Task: estimate the ωB97M-V/SMD//B3LYP-D4 result for the first transition state for cleavage of the Si-N bond in the silicon nitride cluster model SiF$_{3}$-NHSiH$_{3}$ by aqueous OH⁻ (6 further explicit waters, etchant at 1 mol/L, associative path; at this point: Si-O forms and H transfer).
Answer: WBI(Si–N_leaving) 0.84, net atomic charge of the silicon centre from intrinsic atomic orbitals 2.06 e, IAO charge on the leaving N -1.21 e and WBI of the forming Si–O bond 0.05

Task: estimate the ωB97M-V/SMD//B3LYP-D4 result for the first intermediate in the aqueous cleavage of the Si-N bond of SiF3-NHSiH3 (a cluster model of silicon nitride) by HF (2 further explicit waters, etchant at 1 mol/L, associative path; at this point: adduct).
Answer: WBI(Si–N_leaving) 0.71, net atomic charge of the silicon centre from intrinsic atomic orbitals 2.01 e and IAO charge on the leaving N -1.17 e

Q: What does ωB97M-V/SMD//B3LYP-D4 give for the first transition state for cleavage of the Si–N bond in the SiCN cluster model Si(CH$_{3}$)$_{2}$(NH$_{2}$)-NHSiH$_{3}$ by H$_{2}$PO$_{4}$⁻ in aqueous solution (3 further explicit waters, etchant at 1 mol/L, associative path; at this point: Si-O forms)?
A: The WBI(Si–N_leaving) is 0.85, the net atomic charge of the silicon centre from intrinsic atomic orbitals is 1.59 e, the IAO charge on the leaving N is -1.18 e and the WBI of the forming Si–O bond is 0.11.

Q: What does ωB97M-V/SMD//B3LYP-D4 give for the second transition state in the aqueous cleavage of the Si-N bond of Si(NH2)(OH)2-N(SiH3)2 (a cluster model of silicon nitride) by HO2⁻ (keeping its O-O bond) (3 further explicit waters, etchant at 1 mol/L, associative path; at this point: H transfer)?
A: The WBI(Si–N_leaving) is 0.69, the net atomic charge of the silicon centre from intrinsic atomic orbitals is 1.79 e and the IAO charge on the leaving N is -1.32 e.

Task: estimate the ωB97M-V/SMD//B3LYP-D4 result for the first transition state in the aqueous cleavage of the Si-N bond of Si(NHSiH3)2(NH2)-NH2 (a cluster model of silicon nitride) by F⁻ with NH4⁺ (3 further explicit waters, etchant at 1 mol/L, its parts already together, associative path; at this point: Si-F forms).
Answer: WBI(Si–N_leaving) 0.83, net atomic charge of the silicon centre from intrinsic atomic orbitals 1.75 e, IAO charge on the leaving N -1.00 e and WBI of the forming Si–F bond 0.15

Task: estimate the ωB97M-V/SMD//B3LYP-D4 result for the third transition state in the aqueous cleavage of the Si-N bond of Si(OSiH3)2(NH2)-NHSiH3 (a cluster model of silicon oxynitride) by HF with HCl (3 further explicit waters, etchant at 1 mol/L, its parts already together, associative path; at this point: Si-O forms).
Answer: WBI(Si–N_leaving) 0.49, net atomic charge of the silicon centre from intrinsic atomic orbitals 1.89 e, IAO charge on the leaving N -0.93 e and WBI of the forming Si–O bond 0.07

Q: What does ωB97M-V/SMD//B3LYP-D4 give for TS2 of aqueous Si-N scission by HF$_{2}$⁻ (silicon nitride modeled as the cluster SiF$_{3}$-N(SiH$_{3}$)$_{2}$) (1 further explicit water, etchant at 1 mol/L, associative path; at this point: Si-O forms and 2 H transfers)?
A: The WBI(Si–N_leaving) is 0.64, the net atomic charge of the silicon centre from intrinsic atomic orbitals is 1.99 e, the IAO charge on the leaving N is -1.29 e and the WBI of the forming Si–O bond is 0.07.

Task: estimate the ωB97M-V/SMD//B3LYP-D4 result for the third transition state in the aqueous cleavage of the Si-N bond of Si(NH2)(OH)2-N(SiH3)2 (a cluster model of silicon nitride) by HF with HCl (3 further explicit waters, etchant at 1 mol/L, its parts already together, associative path; at this point: Si-N breaks).
Answer: WBI(Si–N_leaving) 0.20, net atomic charge of the silicon centre from intrinsic atomic orbitals 1.92 e and IAO charge on the leaving N -1.14 e

Task: estimate the ωB97M-V/SMD//B3LYP-D4 result for the second transition state in the aqueous cleavage of the Si-N bond of Si(NH2)3-NH2 (a cluster model of silicon nitride) by NH3 (3 further explicit waters, etchant at 1 mol/L, associative path; at this point: H transfer).
Answer: WBI(Si–N_leaving) 0.55, net atomic charge of the silicon centre from intrinsic atomic orbitals 1.68 e and IAO charge on the leaving N -0.86 e

Task: estimate the ωB97M-V/SMD//B3LYP-D4 result for the fourth transition state in the aqueous cleavage of the Si-N bond of Si(NHSiH3)(NH2)2-NHSiH3 (a cluster model of silicon nitride) by H3PO4 with H3O⁺ (3 further explicit waters, etchant at 1 mol/L, its parts already together, associative path; at this point: Si-N breaks).
Answer: WBI(Si–N_leaving) 0.12, net atomic charge of the silicon centre from intrinsic atomic orbitals 1.80 e and IAO charge on the leaving N -1.00 e

Task: estimate the ωB97M-V/SMD//B3LYP-D4 result for the second transition state in the aqueous cleavage of the Si-N bond of Si(CH3)3-NHSiH3 (a cluster model of SiCN) by two HF (3 further explicit waters, etchant at 1 mol/L, its parts already together, associative path; at this point: Si-N breaks).
Answer: WBI(Si–N_leaving) 0.21, net atomic charge of the silicon centre from intrinsic atomic orbitals 1.54 e and IAO charge on the leaving N -0.97 e